Formula & Space group & Case & Method & Remark & Result \\
\hline
zircon VLuO4 & - & Na atom occupying a Lu lattice site (Na_Lu), 1 out of 6 & r²SCAN & doubtful & total spin moment per cell 2 μB \\
MoV2TiO6 & R3, No. 146 & Nb atom occupying a Ti lattice site (Nb_Ti), 1 out of 4 & PBEsol & doubtful & total spin moment per cell 9 μB; maximum atom-resolved spin moment 1.523 μB \\
PdRb2F3Br & Amm2, No. 38 & neutral Rb vacancy (V_Rb), supercell size: 28 atoms & MS1 & - & total spin moment per cell 1 μB; maximum atom-resolved spin moment 0.157 μB \\
scheelite-type BaMoO4 & I41/a & Rh substituting for Mo, 1 in 4 & TM & - & total spin moment per cell 1.002 μB; maximum atom-resolved spin moment 0.412 μB \\
MnCs3I5 & I4/mcm, No. 140 & neutral I self-interstitial (I_i), supercell size: 36 atoms & optPBE-vdW & - & total spin moment per cell 19 μB; maximum atom-resolved spin moment 4.257 μB \\
In6PAs5 & R3, No. 146 & neutral antisite As on the In sublattice (As_In) (site 4 of 4), supercell size: 48 atoms & HSE06 & - & total spin moment per cell 0.000 μB; maximum atom-resolved spin moment 0.000 μB \\
BaLi2SiSSe3 & Cm, No. 8 & Sb atom occupying a Se lattice site (Sb_Se) (site 1 of 2), 1 out of 12 & revTPSS & - & total spin moment per cell 1 μB; maximum atom-resolved spin moment 0.266 μB \\
KNbO3 & Pm & La substituting for Nb, 1 in 6 & r²SCAN & - & total spin moment per cell 2 μB; maximum atom-resolved spin moment 0.766 μB \\